Computed values

Within r2SCAN + spin-orbit coupling, RbK3Cd2Sn2 (Pm, #6) is found to have a valence-band spin splitting Δ_v of 0.00 meV, an energy separation of the spin-split conduction bands of 8 meV and a conduction band spin splitting parameter α_c of 0.09 eV Å. Within r2SCAN + spin-orbit coupling, MgCdS2 (C2/m) is found to have a valence-band spin splitting Δ_v of 0.00 meV, a valence-band spin-splitting coefficient α of 0.00 eV Å, an energy separation of the spin-split conduction bands of 0.00 meV and a conduction band spin splitting parameter α_c of 0.00 eV Å. ordered RbBr0.4Cl0.6 (C2/m, #12) was studied in r2SCAN + spin-orbit coupling, where its valence-band spin splitting Δ_v equals 0.00 meV, its valence-band spin-splitting coefficient α equals 0.00 eV Å, its energy separation of the spin-split conduction bands equals 0.00 meV and its conduction band spin splitting parameter α_c equals 0.00 eV Å. Within r2SCAN + spin-orbit coupling, GaPSe4 (C2/c, #15) is found to have a valence-band spin splitting Δ_v of 0.00 meV, a valence-band spin-splitting coefficient α of 0.00 eV Å, an energy separation of the spin-split conduction bands of 0.00 meV and a conduction band spin splitting parameter α_c of 0.00 eV Å.